CaSn2Se3 (space group No. 164) / B3LYP / onset of strong absorption (10 per μm) 2.585 eV / reflectance at 589 nm 34.27 % / refractive index at 589 nm 3.822 / extinction coefficient at 589 nm 0.081 / refractive index at 193 nm 1.060 / extinction coefficient at 193 nm 2.071
RuO4 (space group No. 15), at 1.5 GPa / HLE17 / onset of strong absorption (10 per μm) 2.673 eV / reflectance at 589 nm 24.26 % / refractive index at 589 nm 2.941 / extinction coefficient at 589 nm 0.000 / refractive index at 193 nm 1.374 / extinction coefficient at 193 nm 1.351
Na2HCl (space group No. 123) / MS0 / onset of strong absorption (10 per μm) 5.098 eV / reflectance at 589 nm 5.923 % / refractive index at 589 nm 1.643 / extinction coefficient at 589 nm 0.000 / refractive index at 193 nm 1.659 / extinction coefficient at 193 nm 0.896
Al3BNP3 (space group Cm) / HSE06 / onset of strong absorption (10 per μm) 3.131 eV / reflectance at 589 nm 26.31 % / refractive index at 589 nm 3.105 / extinction coefficient at 589 nm 0.061 / refractive index at 193 nm 2.580 / extinction coefficient at 193 nm 2.781